Computed values

Within r²SCAN+rVV10, a Zr atom (in C8H24N4Zr; bonded to 4 N, and to 2 F of the surface) of reacted Zr(NMe2)4 (split into C4H12F2N2Zr (with F2 from the slab, with no bond to the surface) and 2 × C2H6N (on Si)) on (2×1)-reconstructed Si(100) surface with each dimer atom capped by one F (coverage 0.85 × 10¹⁴ cm⁻²) (remark: other products may be lower) is found to have a shortest Zr–N bond length of 2.05 Å, a Zr-N bond length (max) of 2.72 Å, a shortest Zr–F_surf bond distance of 1.96 Å, a Zr-F bond length to surface (max) of 2.02 Å and a height relative to the topmost heavy atom of the surface before adsorption of 1.6 Å.